Simulation summary

The etch step (*N)(*O)2Si(OH) + H2O(g) → (*O)2Si(OH)2 + *NH (H2O breaking the Si-N back bond, with a neighbouring group of the surface as the proton's relay) on amorphous Si$_2$N$_2$O surface with 1.7 NH$_2$/nm², 3.4 OH/nm² and 3.4 NH/nm² (at the Si that starts bonded to O at 1.62, O at 1.63, O at 1.63 and N at 1.71 Å, whose 1.71 Å bond breaks, 1.18 nm² cell) was studied in HSE06-D3(BJ)//r2SCAN+rVV10 (remark: one patch of a glass that a learned potential made; one site of one small amorphous model; the surface is metastable, as it has a lower form), where its calculated gap of the thin slab with its surface states (before the step) equals 5.24 eV, its highest occupied level of the slab (before the step, relative to vacuum) equals -6.43 eV and its lowest unoccupied level of the slab (before the step, relative to vacuum) equals -1.19 eV.
The etch step (*Ge)(*Si)(*SiF)GeF + H(g) → (*Si)(*SiF)GeHF + *Ge• (H• breaking the Ge-Ge back bond) on Si$_{0.5}$Ge$_{0.5}$(100)-(2×1):F (one F per dimer atom) (at a site with one Ge that starts bonded to F at 1.75, Si at 2.40, Si at 2.47 and Ge at 2.43 Å, whose 2.43 Å bond breaks, 1.22 nm² cell) was studied in HSE06-D3(BJ)//r2SCAN+rVV10 (remark: its k-points omit Γ, so the gap may be too wide; one random arrangement of the alloy), where its calculated gap of the thin slab with its surface states (before the step) equals 1.83 eV, its highest occupied level of the slab (before the step, relative to vacuum) equals -7.37 eV, its lowest unoccupied level of the slab (before the step, relative to vacuum) equals -5.54 eV and its calculated gap of the thin slab with its surface states (with the products adsorbed) equals 0.91 eV.